DFT results

r2SCAN+SOC gives the (100) surface of TaV5C4 (C2/m) (18.4 Å film) (remark: doubtful: it includes the strain energy of another functional's geometry) a specific surface energy of 2.50 J m⁻².
r2SCAN gives the (10-10) surface of LaPtPdIn (P63mc) (4.0 Å film) a specific surface energy of 1.34 J m⁻².
PBEsol gives the (11-20) surface of NiCu3 (P-6m2) (3.7 Å film) a specific surface energy of 2.13 J m⁻².
PET-OMat-S (machine-learned potential) gives the (100) face of AlGa3Ca (I4mm, tetragonal) (13.0 Å thick) a specific surface energy of 0.60 J m⁻².